formula & space group & functional & G [GPa] & tensile modulus [GPa] \\
\hline
ordered NiSb$_{0.25}$As$_{0.75}$ & Cmcm, #63 & PBEsol & 50 & 135 \\
IrOsO$_{4}$ & I4$_{1}$md, #109 & r2SCAN & 109 & 293 \\